Computed values

tantalum (space group P42/mnm, No. 136), dissolved Cu by RPBE on r2SCAN geometries (remark: the same calculation in r2SCAN missed its lab check) -> Q_int (equilibrium, from the most stable site) 3.01 eV